Relaxed structures from a DFT study of adsorbed atomic F on the (111) surface of Ir (Fm-3m); unreconstructed, with the B step (close-packed, with a triangular microfacet), on the vicinal (332) surface with terraces 12.5 Å wide, one F per 8.1 Å of step

They can include metastable forms, forms that only their symmetry keeps from distorting, and reference structures, such as a clean host or a free molecule. Many lattices were held, and may come from another functional.

A slab (1 F and 81 Ir atoms), relaxed in PBEsol with the first 39 atoms held:
82
Lattice="8.1361 0 0 0 12.7206 0 0 0 24.6" pbc="T T F"
Ir 1.356 8.095 5.485
Ir 4.068 8.095 5.485
Ir 6.78 8.095 5.485
Ir 0 10.408 5.894
Ir 2.712 10.408 5.894
Ir 5.424 10.408 5.894
Ir 1.356 0 6.303
Ir 4.068 0 6.303
Ir 6.78 0 6.303
Ir 0 2.313 6.711
Ir 2.712 2.313 6.711
Ir 5.424 2.313 6.711
Ir 1.356 4.626 7.12
Ir 4.068 4.626 7.12
Ir 6.78 4.626 7.12
Ir 0 6.939 7.529
Ir 2.712 6.939 7.529
Ir 5.424 6.939 7.529
Ir 1.356 9.251 7.938
Ir 4.068 9.251 7.938
Ir 6.78 9.251 7.938
Ir 0 11.564 8.347
Ir 2.712 11.564 8.347
Ir 5.424 11.564 8.347
Ir 1.356 1.156 8.756
Ir 4.068 1.156 8.756
Ir 6.78 1.156 8.756
Ir 0 3.469 9.165
Ir 2.712 3.469 9.165
Ir 5.424 3.469 9.165
Ir 1.356 5.782 9.573
Ir 4.068 5.782 9.573
Ir 6.78 5.782 9.573
Ir 0 8.095 9.982
Ir 2.712 8.095 9.982
Ir 5.424 8.095 9.982
Ir 1.356 10.408 10.391
Ir 4.068 10.408 10.391
Ir 6.78 10.408 10.391
Ir 5.424 -0.001 10.77
Ir 2.718 12.712 10.782
Ir 8.13 12.712 10.782
Ir 1.356 2.313 11.197
Ir 4.069 2.309 11.203
Ir 6.78 2.309 11.203
Ir 0 4.608 11.618
Ir 2.712 4.608 11.618
Ir 5.424 4.608 11.62
Ir 1.356 6.903 12.021
Ir 4.069 6.9 12.024
Ir 6.78 6.9 12.024
Ir 2.713 9.239 12.418
Ir 5.424 9.231 12.413
Ir 8.135 9.239 12.418
Ir 1.356 11.558 12.814
Ir 4.049 11.529 12.866
Ir 6.799 11.529 12.866
Ir 2.715 1.129 13.204
Ir 5.424 1.116 13.197
Ir 8.133 1.129 13.204
Ir 1.356 3.447 13.62
Ir 4.07 3.449 13.621
Ir 6.778 3.449 13.621
Ir 2.715 5.82 14.142
Ir 5.424 5.822 14.142
Ir 8.133 5.82 14.142
Ir 1.356 8.074 14.383
Ir 4.077 8.109 14.422
Ir 6.771 8.109 14.422
Ir 5.424 10.392 14.828
Ir 0 10.423 14.853
Ir 2.712 10.423 14.853
Ir 1.356 0.046 15.207
Ir 4.075 0.012 15.227
Ir 6.773 0.012 15.227
Ir 2.72 2.281 15.625
Ir 5.424 2.273 15.624
Ir 8.128 2.281 15.625
Ir 1.356 4.498 15.981
Ir 4.067 4.504 15.979
Ir 6.781 4.504 15.979
F 1.356 9.953 16.515

A slab (1 F and 81 Ir atoms), relaxed in PBEsol with the first 39 atoms held:
82
Lattice="8.1361 0 0 0 12.7206 0 0 0 24.6" pbc="T T F"
Ir 1.356 8.095 5.485
Ir 4.068 8.095 5.485
Ir 6.78 8.095 5.485
Ir 0 10.408 5.894
Ir 2.712 10.408 5.894
Ir 5.424 10.408 5.894
Ir 1.356 0 6.303
Ir 4.068 0 6.303
Ir 6.78 0 6.303
Ir 0 2.313 6.711
Ir 2.712 2.313 6.711
Ir 5.424 2.313 6.711
Ir 1.356 4.626 7.12
Ir 4.068 4.626 7.12
Ir 6.78 4.626 7.12
Ir 0 6.939 7.529
Ir 2.712 6.939 7.529
Ir 5.424 6.939 7.529
Ir 1.356 9.251 7.938
Ir 4.068 9.251 7.938
Ir 6.78 9.251 7.938
Ir 0 11.564 8.347
Ir 2.712 11.564 8.347
Ir 5.424 11.564 8.347
Ir 1.356 1.156 8.756
Ir 4.068 1.156 8.756
Ir 6.78 1.156 8.756
Ir 0 3.469 9.165
Ir 2.712 3.469 9.165
Ir 5.424 3.469 9.165
Ir 1.356 5.782 9.573
Ir 4.068 5.782 9.573
Ir 6.78 5.782 9.573
Ir 0 8.095 9.982
Ir 2.712 8.095 9.982
Ir 5.424 8.095 9.982
Ir 1.356 10.408 10.391
Ir 4.068 10.408 10.391
Ir 6.78 10.408 10.391
Ir 0 12.714 10.78
Ir 2.717 12.716 10.775
Ir 5.419 12.716 10.775
Ir 1.356 2.312 11.198
Ir 4.068 2.31 11.206
Ir 6.781 2.312 11.198
Ir 0 4.611 11.621
Ir 2.712 4.611 11.619
Ir 5.424 4.611 11.619
Ir 1.354 6.904 12.022
Ir 4.068 6.901 12.024
Ir 6.782 6.904 12.022
Ir 0 9.245 12.442
Ir 2.71 9.236 12.412
Ir 5.426 9.236 12.412
Ir 4.068 11.558 12.815
Ir 1.341 11.54 12.852
Ir 6.796 11.54 12.852
Ir 0 1.126 13.206
Ir 2.71 1.123 13.201
Ir 5.426 1.123 13.201
Ir 1.357 3.448 13.619
Ir 6.779 3.448 13.619
Ir 4.068 3.453 13.621
Ir 0 5.828 14.144
Ir 2.712 5.823 14.143
Ir 5.424 5.823 14.143
Ir 1.373 8.105 14.414
Ir 4.068 8.118 14.422
Ir 6.763 8.105 14.414
Ir 2.736 10.4 14.812
Ir 5.4 10.4 14.812
Ir 0 10.401 14.89
Ir 1.363 0.021 15.22
Ir 4.068 0 15.22
Ir 6.773 0.021 15.22
Ir 0 2.276 15.621
Ir 2.715 2.275 15.62
Ir 5.422 2.275 15.62
Ir 1.354 4.497 15.979
Ir 4.068 4.499 15.979
Ir 6.782 4.497 15.979
F 0 10.03 16.807

A slab (1 F and 81 Ir atoms), relaxed in PBEsol with the first 39 atoms held:
82
Lattice="8.1361 0 0 0 12.7206 0 0 0 24.6" pbc="T T F"
Ir 1.356 8.095 5.485
Ir 4.068 8.095 5.485
Ir 6.78 8.095 5.485
Ir 0 10.408 5.894
Ir 2.712 10.408 5.894
Ir 5.424 10.408 5.894
Ir 1.356 0 6.303
Ir 4.068 0 6.303
Ir 6.78 0 6.303
Ir 0 2.313 6.711
Ir 2.712 2.313 6.711
Ir 5.424 2.313 6.711
Ir 1.356 4.626 7.12
Ir 4.068 4.626 7.12
Ir 6.78 4.626 7.12
Ir 0 6.939 7.529
Ir 2.712 6.939 7.529
Ir 5.424 6.939 7.529
Ir 1.356 9.251 7.938
Ir 4.068 9.251 7.938
Ir 6.78 9.251 7.938
Ir 0 11.564 8.347
Ir 2.712 11.564 8.347
Ir 5.424 11.564 8.347
Ir 1.356 1.156 8.756
Ir 4.068 1.156 8.756
Ir 6.78 1.156 8.756
Ir 0 3.469 9.165
Ir 2.712 3.469 9.165
Ir 5.424 3.469 9.165
Ir 1.356 5.782 9.573
Ir 4.068 5.782 9.573
Ir 6.78 5.782 9.573
Ir 0 8.095 9.982
Ir 2.712 8.095 9.982
Ir 5.424 8.095 9.982
Ir 1.356 10.408 10.391
Ir 4.068 10.408 10.391
Ir 6.78 10.408 10.391
Ir 0 12.713 10.779
Ir 2.713 12.713 10.779
Ir 5.424 12.713 10.778
Ir 1.356 2.293 11.164
Ir 4.066 2.312 11.197
Ir 6.782 2.312 11.197
Ir 0.004 4.603 11.622
Ir 2.708 4.603 11.622
Ir 5.424 4.611 11.62
Ir 1.356 6.9 12.026
Ir 4.063 6.898 12.037
Ir 6.785 6.898 12.037
Ir 0 9.235 12.417
Ir 2.712 9.235 12.417
Ir 5.424 9.234 12.416
Ir 1.356 11.557 12.828
Ir 4.066 11.554 12.824
Ir 6.782 11.554 12.824
Ir 0.005 1.136 13.203
Ir 2.707 1.136 13.203
Ir 5.424 1.125 13.202
Ir 4.069 3.447 13.618
Ir 6.779 3.447 13.618
Ir 1.356 3.473 13.653
Ir 0.007 5.808 14.149
Ir 2.705 5.808 14.149
Ir 5.424 5.839 14.147
Ir 1.356 8.116 14.421
Ir 4.069 8.124 14.425
Ir 6.779 8.124 14.425
Ir 0.002 10.402 14.822
Ir 2.71 10.402 14.822
Ir 5.424 10.409 14.821
Ir 4.065 0.005 15.221
Ir 6.783 0.005 15.221
Ir 1.356 12.717 15.222
Ir 0.013 2.283 15.616
Ir 2.699 2.283 15.616
Ir 5.424 2.254 15.618
Ir 4.109 4.486 15.972
Ir 6.739 4.486 15.972
Ir 1.356 4.523 16.06
F 1.356 5.211 17.852

A slab (1 F and 81 Ir atoms), relaxed in PBEsol with the first 39 atoms held:
82
Lattice="8.1361 0 0 0 12.7206 0 0 0 24.6" pbc="T T F"
Ir 1.356 8.095 5.485
Ir 4.068 8.095 5.485
Ir 6.78 8.095 5.485
Ir 0 10.408 5.894
Ir 2.712 10.408 5.894
Ir 5.424 10.408 5.894
Ir 1.356 0 6.303
Ir 4.068 0 6.303
Ir 6.78 0 6.303
Ir 0 2.313 6.711
Ir 2.712 2.313 6.711
Ir 5.424 2.313 6.711
Ir 1.356 4.626 7.12
Ir 4.068 4.626 7.12
Ir 6.78 4.626 7.12
Ir 0 6.939 7.529
Ir 2.712 6.939 7.529
Ir 5.424 6.939 7.529
Ir 1.356 9.251 7.938
Ir 4.068 9.251 7.938
Ir 6.78 9.251 7.938
Ir 0 11.564 8.347
Ir 2.712 11.564 8.347
Ir 5.424 11.564 8.347
Ir 1.356 1.156 8.756
Ir 4.068 1.156 8.756
Ir 6.78 1.156 8.756
Ir 0 3.469 9.165
Ir 2.712 3.469 9.165
Ir 5.424 3.469 9.165
Ir 1.356 5.782 9.573
Ir 4.068 5.782 9.573
Ir 6.78 5.782 9.573
Ir 0 8.095 9.982
Ir 2.712 8.095 9.982
Ir 5.424 8.095 9.982
Ir 1.356 10.408 10.391
Ir 4.068 10.408 10.391
Ir 6.78 10.408 10.391
Ir 0 12.714 10.775
Ir 2.717 12.718 10.784
Ir 5.419 12.718 10.784
Ir 1.361 2.31 11.205
Ir 4.068 2.32 11.191
Ir 6.775 2.31 11.205
Ir 0 4.609 11.62
Ir 2.713 4.608 11.625
Ir 5.423 4.608 11.625
Ir 1.356 6.9 12.02
Ir 4.068 6.899 12.024
Ir 6.78 6.9 12.02
Ir 0 9.235 12.414
Ir 2.713 9.233 12.414
Ir 5.423 9.233 12.414
Ir 4.068 11.548 12.828
Ir 1.354 11.553 12.828
Ir 6.782 11.553 12.828
Ir 0 1.127 13.194
Ir 2.695 1.102 13.247
Ir 5.441 1.102 13.247
Ir 1.359 3.449 13.616
Ir 4.068 3.436 13.611
Ir 6.778 3.449 13.616
Ir 0 5.823 14.14
Ir 2.714 5.827 14.141
Ir 5.422 5.827 14.141
Ir 1.36 8.108 14.419
Ir 4.068 8.115 14.422
Ir 6.776 8.108 14.419
Ir 0 10.352 14.785
Ir 2.719 10.391 14.82
Ir 5.417 10.391 14.82
Ir 4.068 12.708 15.233
Ir 1.359 0.017 15.252
Ir 6.777 0.017 15.252
Ir 0 2.322 15.607
Ir 2.722 2.287 15.627
Ir 5.414 2.287 15.627
Ir 1.364 4.512 15.977
Ir 4.068 4.504 15.975
Ir 6.772 4.512 15.977
F 0 12.226 16.895

A slab (1 F and 81 Ir atoms), relaxed in PBEsol with the first 39 atoms held:
82
Lattice="8.1361 0 0 0 12.7206 0 0 0 24.6" pbc="T T F"
Ir 1.356 8.095 5.485
Ir 4.068 8.095 5.485
Ir 6.78 8.095 5.485
Ir 0 10.408 5.894
Ir 2.712 10.408 5.894
Ir 5.424 10.408 5.894
Ir 1.356 0 6.303
Ir 4.068 0 6.303
Ir 6.78 0 6.303
Ir 0 2.313 6.711
Ir 2.712 2.313 6.711
Ir 5.424 2.313 6.711
Ir 1.356 4.626 7.12
Ir 4.068 4.626 7.12
Ir 6.78 4.626 7.12
Ir 0 6.939 7.529
Ir 2.712 6.939 7.529
Ir 5.424 6.939 7.529
Ir 1.356 9.251 7.938
Ir 4.068 9.251 7.938
Ir 6.78 9.251 7.938
Ir 0 11.564 8.347
Ir 2.712 11.564 8.347
Ir 5.424 11.564 8.347
Ir 1.356 1.156 8.756
Ir 4.068 1.156 8.756
Ir 6.78 1.156 8.756
Ir 0 3.469 9.165
Ir 2.712 3.469 9.165
Ir 5.424 3.469 9.165
Ir 1.356 5.782 9.573
Ir 4.068 5.782 9.573
Ir 6.78 5.782 9.573
Ir 0 8.095 9.982
Ir 2.712 8.095 9.982
Ir 5.424 8.095 9.982
Ir 1.356 10.408 10.391
Ir 4.068 10.408 10.391
Ir 6.78 10.408 10.391
Ir 0 12.716 10.779
Ir 2.712 12.716 10.782
Ir 5.424 12.716 10.779
Ir 1.354 2.309 11.189
Ir 4.07 2.309 11.189
Ir 6.78 2.315 11.199
Ir 0 4.613 11.624
Ir 2.712 4.601 11.622
Ir 5.424 4.613 11.624
Ir 1.356 6.905 12.03
Ir 4.068 6.905 12.03
Ir 6.78 6.9 12.042
Ir 0 9.239 12.418
Ir 2.712 9.239 12.417
Ir 5.425 9.239 12.418
Ir 1.356 11.557 12.826
Ir 4.068 11.557 12.826
Ir 6.78 11.557 12.825
Ir 0.001 1.13 13.209
Ir 2.712 1.137 13.197
Ir 5.423 1.13 13.209
Ir 6.78 3.447 13.618
Ir 1.353 3.465 13.644
Ir 4.071 3.465 13.644
Ir 0.008 5.826 14.148
Ir 2.712 5.819 14.106
Ir 5.416 5.826 14.148
Ir 1.354 8.123 14.424
Ir 4.07 8.123 14.424
Ir 6.78 8.125 14.427
Ir 0.001 10.408 14.824
Ir 2.712 10.403 14.821
Ir 5.423 10.408 14.824
Ir 1.354 -0.001 15.224
Ir 4.07 -0.001 15.224
Ir 6.78 0.011 15.224
Ir 0.012 2.275 15.622
Ir 2.712 2.255 15.611
Ir 5.412 2.275 15.622
Ir 1.331 4.51 16.028
Ir 4.093 4.51 16.028
Ir 6.78 4.488 15.978
F 2.712 5.167 17.517
